Calculations on an S atom (bonded to H and C, and to 2 Ru of the surface) of intact adsorbed MeSH on clean Ru(0001) (at a coverage of 0.99/nm²) with PBEsol ΔSCF on r²SCAN+rVV10 geometries (remark: not checked against measurements; at best metastable, as a reacted form is lower) yield a core-level S 2p3/2 binding-energy shift (relative to S bonded to H and C in gaseous MeSH, after adding the adsorbate-free surface's work function) of -0.21 eV.
With ωB97M-V/SMD//B3LYP-D4 with no outer waters, we obtain for [Pd(H<sub>2</sub>O)<sub>4</sub>]²⁺ + C<sub>2</sub>H<sub>3</sub>N<sub>3</sub> ⇌ [Pd(C<sub>2</sub>H<sub>3</sub>N<sub>3</sub>)(H<sub>2</sub>O)<sub>3</sub>]²⁺ + H<sub>2</sub>O in water (ligand, in any protonation state: 1,2,4-triazole) (remark: this method missed its lab check; the method's mean absolute error on like measurements is 8.1 log units) a binding constant expressed as log10 K at 25 °C of 9.9 and a standard-state reaction Gibbs free energy (25 °C) of -56.6 kJ/mol.